{"formula": "AlPO4", "sg": "I-4", "xc": "r2SCAN", "density [g/cm³]": 2.19, "energy above competing phases [meV/atom]": 7, "cohesive energy [eV/atom]": 5.91, "experiment": "AlPO4 (rhombohedral): density 2.56 g/cm³ (298 K)"}
{"formula": "monoclinic CrMg16Sr7P16", "sg": "C2/m, monoclinic", "xc": "r2SCANh", "largest atomic moment [μB]": 3.89, "magnetisation [T]": 0.05}
{"formula": "hexagonal AlZr4C3", "sg": "P6_3/mmc, hexagonal", "case": "dilute Fe solute", "xc": "r2SCAN", "heat of solution of Fe [eV]": 1.49, "heat of solution of Fe at saturation [eV]": 1.57, "change of volume by one atom of Fe [Å³]": -1.7}
{"formula": "tetragonal Rh4FeGe2", "sg": "I4/mmm, tetragonal", "xc": "r2SCAN", "density [g/cm³]": 10.56, "energy above competing phases [meV/atom]": 148, "cohesive energy [eV/atom]": 5.20, "states at Fermi level [per eV per atom]": 0.49}
{"formula": "tetragonal Au2SrO4", "sg": "I4_1/a, tetragonal", "xc": "r2SCAN, of the electrons alone, at long wavelengths", "birefringence": 0.349, "refractive index": 2.417}
{"formula": "Tl2Cu2Zr3Se8", "sg": "C2/m", "xc": "HSE06", "calculated least direct gap [eV]": 1.23}
{"formula": "NdB6", "sg": "Pm-3m", "xc": "derived from r2SCAN, and from the RPA on the lowest face (on RPBE's orbitals, with r2SCAN's relaxation)", "ratio of shear modulus times atomic spacing to surface energy by the RPA": 14.7}
{"formula": "tetragonal Nb2MgO6 (101)", "sg": "P4_2/mnm, tetragonal", "xc": "r2SCAN", "surface energy [J/m2]": 1.21}
{"formula": "monoclinic BiYCaS4", "sg": "P2/m, monoclinic", "xc": "the study of doping limits (r2SCAN+rVV10, against HSE06's band edges)", "n-type doping limit below the conduction-band bottom [eV]": 0.72, "p-type doping limit above the valence-band top [eV]": 0.63, "higher doping limit [eV]": 0.72}
{"formula": "rhombohedral GeSbTe3", "sg": "R3m, rhombohedral", "xc": "r2SCAN+rVV10", "exfoliation energy [meV/Å²]": 23.6, "exfoliation energy without the dispersion term [meV/Å²]": 7.69}
{"formula": "monoclinic Ni2CuO4 (31-1)", "sg": "C2/m, monoclinic", "xc": "r2SCAN", "work function [eV]": 5.37}
{"formula": "orthorhombic CuPdSr", "sg": "Pnma, orthorhombic", "xc": "r2SCAN", "volume [Å³/atom]": 21.1}
{"formula": "orthorhombic SnTiSb", "sg": "Fddd, orthorhombic", "xc": "PBEsol", "shear modulus [GPa]": 57, "Young's modulus [GPa]": 143}
{"formula": "hexagonal OsCoTa", "sg": "P6_3/mmc, hexagonal", "xc": "r2SCAN", "density [g/cm³]": 17.27, "energy above competing phases [meV/atom]": 29, "cohesive energy [eV/atom]": 7.16, "states at Fermi level [per eV per atom]": 0.44}
{"formula": "trigonal ZnLiNaTe2 (11-20)", "sg": "P3m1, trigonal", "xc": "the study of adsorption in HSE06 (starting from r2SCAN+rVV10's structures)", "adsorption energy of CO by HSE06 [eV]": -0.29}
{"formula": "tetragonal RuSrGe (001)", "sg": "P4/nmm, tetragonal", "xc": "the study of adsorption in the RPA (on RPBE's orbitals and structures)", "energy of CO on one atom less that at its best other site, in the RPA [eV]": 0.11}